We ran r2SCAN meta-GGA on CoFeMn₂ (space group #99) and found that its formation energy per atom is -0.13 eV per atom.
We ran r2SCAN+rVV10 on Ag2CuSbO4 (space group P21/c) and found that its formation energy per atom is -0.89 eV per atom.
We ran r2SCAN meta-GGA on AuSi (space group Cmcm) (no spin) and found that its formation energy per atom is 0.07 eV per atom.
We ran r2SCAN meta-GGA on RuZr₃O (space group #63) and found that its formation energy per atom is -1.43 eV per atom.
When GaP₃N₆ (space group #1) is calculated with r2SCAN+rVV10, the formation energy per atom is -0.56 eV per atom.
We ran r2SCAN meta-GGA on Ni₂La₅As (space group #9) and found that its formation energy per atom is -0.53 eV per atom.
When La3ZrN4 (space group P-1) is calculated with r2SCAN meta-GGA, the formation energy per atom is -1.62 eV per atom.
We ran r2SCAN meta-GGA on Ni₃Fe₃LiSiP₃ (space group #38) and found that its formation energy per atom is -0.47 eV per atom.
When WZr₂N₄ (space group #59) is calculated with r2SCAN meta-GGA, the formation energy per atom is -1.32 eV per atom.
We ran r2SCAN+rVV10 on Al₂FeNiS₅ (space group #12) and found that its formation energy per atom is -0.89 eV per atom.
We ran r2SCAN+rVV10 on Zr₂OSe₃ (space group #72) and found that its formation energy per atom is -1.93 eV per atom.
We ran SCAN on Ga₃CrLa (space group #221) and found that its formation energy per atom is -0.36 eV per atom.
We ran r2SCAN meta-GGA on Ga₄Fe₂Mo (space group #139) and found that its formation energy per atom is -0.07 eV per atom.
We ran r2SCAN+rVV10 on AuCuNiSe (space group #71) (spin-unpolarized) and found that its formation energy per atom is -0.14 eV per atom.
When WVScO₇ (space group #14) is calculated with r2SCAN+rVV10, the formation energy per atom is -2.81 eV per atom.
We ran r2SCAN meta-GGA on CuNiSc₂ (space group #123) and found that its formation energy per atom is -0.37 eV per atom.
When Al₅Fe₆Nb (space group #10) is calculated with r2SCAN meta-GGA, the formation energy per atom is -0.19 eV per atom.
We ran GGA-PBEsol on CoFeLaP₂ (space group #119) and found that its formation energy per atom is -1.10 eV per atom.
In experiments on SnZnAs2 (I-42d), the formation enthalpy is -58.6 kJ/mol. We ran r2SCAN+rVV10 on SnZnAs₂ (space group #160) and found that its formation energy per atom is -0.21 eV per atom.
We ran r2SCAN meta-GGA on CoMo₈W₇ (space group #221) and found that its formation energy per atom is 0.06 eV per atom.
When RuSbTe₄ (space group #12) is calculated with r2SCAN+rVV10, the formation energy per atom is -0.03 eV per atom.
We ran r2SCAN+U on RhFe₃O₆ (space group #146) and found that its formation energy per atom is -1.50 eV per atom.
When TaCrC (space group R-3m) is calculated with r2SCAN meta-GGA, the formation energy per atom is -0.28 eV per atom.
When Ir₅BaB₃ (space group #69) is calculated with r2SCAN meta-GGA, the formation energy per atom is -0.39 eV per atom.
We ran r2SCAN meta-GGA on Ni₅B₃ (space group #5) and found that its formation energy per atom is -0.28 eV per atom.
We ran r2SCAN+rVV10 on FeMnSe₂I (space group #160) and found that its formation energy per atom is -0.57 eV per atom.
We ran r2SCAN meta-GGA on GaY₄N₅ (space group #1) and found that its formation energy per atom is -1.51 eV per atom.
When Tc₄MnCu₃O₁₂ (space group #204) is calculated with r2SCAN+U+rVV10, the formation energy per atom is -1.47 eV per atom.
When Fe₂RbS₃ (space group #63) is calculated with r2SCAN+rVV10, the formation energy per atom is -0.92 eV per atom.
Experimentally, PdTe (kotulskite, P63/mmc) has a formation enthalpy of -37.7 kJ/mol (298.15 K). When PdTe (space group #160) is calculated with r2SCAN meta-GGA, the formation energy per atom is -0.37 eV per atom.
When GaY₂P₃ (space group #156) is calculated with r2SCAN+rVV10, the formation energy per atom is -1.40 eV per atom.
When CuAg₃TeS (space group #11) is calculated with HSE06+D3, the formation energy per atom is -0.11 eV per atom.